Simulation summary

formula  symmetry  theory  states at the Fermi level [per eV per atom]
orthorhombic LaY2Ni3In3  Amm2  r2SCAN meta-GGA  0.73
monoclinic Hf3BSe3  P21/m  r2SCAN meta-GGA  0.21
hexagonal Y8CuIn3  P63mc  r2SCAN meta-GGA  0.76
monoclinic Ba8Pt3Ag2  C2/m  r2SCAN meta-GGA  0.52